Q: What does r²SCAN give for Ni6VTa [P2_1/m] (2/2 superlattice)?
A: The avg. distance from Ta to its 12 NNs is 2.560 Å and the avg. distance from V to its 12 NNs is 2.519 Å.